First-principles data

Crystal; Case; Theory; Remark; net Ru GPC at 400 °C [atoms/nm²]
ruthenium thermal ALD on the Ru(0001) surface by alternating Ru(CHD)(CO)₃ and (CH₃)₃CNH₂ pulses; doses: 10 Pa for 2 s then 100 Pa for 10 s, with 5 s purges, chd: 1,3-cyclohexadiene; a mean-field microkinetic model on rev-vdW-DF2 (worse than guessing on published processes); "this model missed its lab check; the model has no sink for the precursor's carbon, so any that stays limits growth; no growth of Ru, with solid C favoured; that may be false, as this functional puts deposition too far uphill; a gap in growth may be false, as a full layer can jam in the model"; 0.00